Computed values

r²SCAN run on intermetallic Ta2FeNiSn2 in I-42d, tetragonal finished: energy separation between the two highest valence bands = 0.00 eV
r²SCAN run on LaScZn2Al2 in P-3m1 finished: (ρλ)_max (worst transport axis) = 36.3 ×10⁻¹⁶ Ω m², transport spin polarization = -12 %
r²SCAN+rVV10 run on radium plutonium sulfide (RaPuS3) in Pnma, orthorhombic finished: average net Bader charge per Ra atom = 1.57 e, average net Bader charge per Pu atom = 1.95 e, average net Bader charge per S atom = -1.17 e
r²SCAN run on TlNpO4 in C2/c finished: calculated VBM–CBM gap = 1.51 eV
r²SCAN+rVV10 run on Y2I2Cl in C2/m, monoclinic finished: closest Y–Cl contact distance = 2.70 Å, closest Y–I contact distance = 3.09 Å
r²SCAN run on barium yttrium boride (BaYB12) in P4/mmm, tetragonal finished: hyperbolic window width = 0.06 eV, interband ε2 averaged over 800–2500 nm = 5.4
r²SCAN run on Y2AgAl in P4/mmm finished: ε2 at 3 eV excluding the intraband (Drude) term = 12, ε2 at 5 eV excluding the intraband (Drude) term = 4.3
r²SCAN run on titanium silicide (Ti8Si) in I4/mmm, tetragonal finished: ε2 at 0.5 eV excluding the intraband (Drude) term = 111, ε2 at 0.75 eV excluding the intraband (Drude) term = 69, ε2 at 1 eV excluding the intraband (Drude) term = 46, ε2 at 1.25 eV excluding the intraband (Drude) term = 32, ε2 at 1.5 eV excluding the intraband (Drude) term = 25, ε2 at 2 eV excluding the intraband (Drude) term = 18
r²SCAN run on actinium silver indium fluoride (AcAg2InF8) in P2/m, monoclinic finished: electric field gradient Vzz at Ac = 20.9 ×10²¹ V/m², EFG asymmetry parameter η at the Ac site = 0.23
r²SCAN run on iron protactinium sulfide (FePa2S6) in P2_1/c, monoclinic finished: average electron effective mass = 6.30 m_e
r²SCAN run on Sc7Rh3 in P63mc finished: saturation magnetic polarisation Js = 0.017 T, spin polarization at the Fermi level = 0.0 %
r²SCAN shifted to the HSE06 gap run on LiLa2CuO2S2 in P-4m2 finished: absorption threshold for vertical transitions at α = 1 μm⁻¹ = 3.37 eV, calculated absorption threshold measured from the band-gap energy = 0.04 eV, absorption threshold for vertical transitions at α = 10 μm⁻¹ = 4.00 eV, absorption coefficient at 589 nm from direct transitions = 0.00 per μm, photovoltaic efficiency limit of a 0.5 μm film from direct optical transitions = 1.9 %
r²SCAN run on C-type GaP3O9 in Cc finished: electron density-of-states effective mass = 0.54 m_e, conduction-band effective DOS at 300 K = 9.9e+18 cm^-3, splitting between the lowest and second-lowest conduction bands = 1.08 eV, hole mass = 9.4 m_e, valence band DOS mass = 7.4 m_e, valence band effective density of states Nv at 300 K = 5.1e+20 cm^-3
r²SCAN+rVV10 run on silver vanadium fluoride (AgV2F12) in P-1, triclinic finished: single-crystal elastic constant C11 = 33.1 GPa, single-crystal elastic constant C12 = 10.2 GPa, single-crystal elastic constant C13 = 15.0 GPa, single-crystal elastic constant C22 = 50.7 GPa, single-crystal elastic constant C23 = 16.1 GPa, single-crystal elastic constant C33 = 37.1 GPa
r²SCAN+U run on NiGeTaO6 in P4_2nm, tetragonal finished: electric field gradient Vzz at Ni = 7.88 ×10²¹ V/m², EFG asymmetry parameter η at the Ni site = 0.16, magnitude of the Ni quadrupole coupling constant = 30.9 MHz, highest zero-field quadrupole resonance frequency of the Ni nuclei = 15.5 MHz, electric field gradient Vzz at Ge = -3.54 ×10²¹ V/m², EFG asymmetry parameter η at the Ge site = 0.94
r²SCAN run on magnesium boride (MgB) in Fmmm, orthorhombic finished: ε2 at 0.5 eV excluding the intraband (Drude) term = 34, ε2 at 0.75 eV excluding the intraband (Drude) term = 36, ε2 at 1 eV excluding the intraband (Drude) term = 45, ε2 at 1.25 eV excluding the intraband (Drude) term = 37, ε2 at 1.5 eV excluding the intraband (Drude) term = 17, ε2 at 2 eV excluding the intraband (Drude) term = 6.1
r²SCAN+U run on calcium manganese tantalum oxide (Ca2MnTaO6) in P-1, triclinic finished: atomic volume = 11.7 Å³ per atom
r²SCAN+rVV10 shifted to the HSE06 gap run on C5H5N2NaO4 in P-1, triclinic finished: 589 nm refractive index along an indicatrix axis inclined at 27° to a = 1.47, refractive index at 589 nm in a direction 38° from the b axis = 1.96, refractive index at 589 nm at 41° to the c axis = 2.73
r²SCAN run on NiPt5 in P4/mmm finished: reflectivity (450 nm) = 68 %, reflectivity (550 nm) = 72 %, reflectivity (633 nm) = 75 %, reflectivity (650 nm) = 75 %
r²SCAN+U run on NaNi(SO4)2 in P-3, trigonal finished: average electron effective mass = 3.50 m_e
r²SCAN+U run on Ba4La4Cu4O9(BO3)3 in Pmm2 finished: formation energy from the elements = -2.71 eV atom⁻¹
r²SCAN+U+rVV10 shifted to the HSE06 gap run on cesium iron chloride (CsFe2Cl6) in C2, monoclinic finished: calculated absorption threshold measured from the band-gap energy = 0.87 eV, absorption threshold for vertical transitions at α = 10 μm⁻¹ = 3.10 eV, absorption coefficient at 589 nm from direct transitions = 0.14 per μm, photovoltaic efficiency limit of a 0.5 μm film from direct optical transitions = 9.1 %
r²SCAN run on Sr2InNbO6 in C2/m finished: electric field gradient Vzz at Sr = -4.39 ×10²¹ V/m², EFG asymmetry parameter η at the Sr site = 0.50, magnitude of the Sr quadrupole coupling constant = 32.3 MHz, highest zero-field quadrupole resonance frequency of the Sr nuclei = 5.28 MHz, electric field gradient Vzz at In = -1.31 ×10²¹ V/m², EFG asymmetry parameter η at the In site = 0.43
r²SCAN+rVV10 shifted to the HSE06 gap run on magnesium indium telluride (Mg2In2Te5) in P-3m1, trigonal finished: no(589 nm) = 3.18, refractive index at 589 nm for light polarized along c = 3.96
r²SCAN + spin-orbit coupling run on Fe6NiRh5 in Immm finished: orbital magnetic moment of nickel with spins along the b axis = 0.039 μB, orbital moment μL of Ni for spins parallel to the c axis = 0.044 μB
r²SCAN+U run on ZnMnSiO4 in Cmcm, orthorhombic finished: single-crystal elastic constant C11 = 229 GPa, single-crystal elastic constant C12 = 83.0 GPa, single-crystal elastic constant C13 = 77.8 GPa, single-crystal elastic constant C22 = 267 GPa, single-crystal elastic constant C23 = 128 GPa, single-crystal elastic constant C33 = 324 GPa
r²SCAN+rVV10 run on barium tin telluride (BaSnTe3) in C2/m, monoclinic finished: centre of gravity of the occupied Te 5s states with respect to the top of the valence band = -10.44 eV, 5p-projected electron count per Te site in the occupied bands = 4.7, centre of gravity of the occupied Te 5p states with respect to the top of the valence band = -1.80 eV
r²SCAN run on CaZrSi2O7 in C2 finished: average Bader volume per Ca atom = 12.1 Å^3, average Bader volume per Zr atom = 10.3 Å^3, average Bader volume per Si atom = 2.8 Å^3, average Bader volume per O atom = 15.5 Å^3
r²SCAN+rVV10 run on PdSe6Cl2 in P2_1/c, monoclinic finished: electron density-of-states effective mass = 4.6 m_e, conduction-band effective DOS at 300 K = 2.5e+20 cm^-3, splitting between the lowest and second-lowest conduction bands = 0.00 eV, hole mass = 2.6 m_e, valence band DOS mass = 2.5 m_e, valence band effective density of states Nv at 300 K = 1e+20 cm^-3
HSE run on lithium lead manganese iodide (Li2PbMnI6) in R3, rhombohedral finished: calculated minimum vertical gap between the valence and conduction bands = 3.53 eV, calculated Eg (with SOC) = 2.84 eV
r²SCAN run on intermetallic BaPd2PtGa4 in R-3m, rhombohedral finished: calculated Eg (with SOC) = 0.00 eV
r²SCAN run on intermetallic Ba3PtIn in C2/m, monoclinic finished: closest Ba–Pt contact distance = 3.11 Å, closest Ba–In contact distance = 3.55 Å